Calculated properties

formula & symmetry & theory & calculated band gap Eg [eV] \\
\hline
C10H14CrN2NaO8 & C2/c & HSE06 & 5.48 \\
Ba2MgIn2Sb4 & C2/m & HSE06 & 0.00 \\